Calculated properties

| Compound | Symmetry | System | Method | Remark | Result |
|---|---|---|---|---|---|
| ordered BiSbTe1.5Se1.5 | Pm, No. 6 | - | LDA | doubtful: it includes the strain energy of another functional's geometry | energy of mixing from BiSbTe3 and BiSbSe3 in the R3m structure 16.63 meV/atom |
| Pt1 Te4 Ti1 | C2/m, No. 12 | - | optB88-vdW | - | volume 28.6 Å³/atom |
| cadmium dichloride (CdCl2) | R-3m, No. 166 | two-dimensional (2D) nanosheet, 4 ML | PBE+D3(BJ) | - | electron affinity 4.38 eV |
| ordered Al0.8In0.2P0.6Sb0.4 | Cm, No. 8 | - | PBEsol | - | volume 24.7 Å³/atom |